Formula; Symmetry; Theory; Result
AgAuSe4; P2_1/m; DFT (r2SCAN); ΔE for the lowest-energy site swap of two unlike atoms 0.66 eV
In4As3N; P-43m; DFT (r2SCAN); "modulus of elasticity in shear 29 GPa; Young modulus 77 GPa"
Ba5CaIr4O18; P1; DFT (r2SCAN); net spin moment 0.00 μB per atom
K2CuNbSe4(012) surface; Fddd; r2SCAN+rVV10; surface energy γ 0.28 J/m2